[r2SCAN on HSE06 geometries] alpha-quartz GeO2 (P3121), P on Ge's site next to Y on Ge's site, charge +1, spin 1/2, about C1 symmetry, nucleus: Ge with 4 O at 1.74 Å, 4.42 Å from the atom with the most spin (remark: a lower, rearranged state exists): quadrupole coupling eQVzz/h of ⁷³Ge = 7.39 MHz, net spin on the atom (in its Voronoi cell) = 0.000 electrons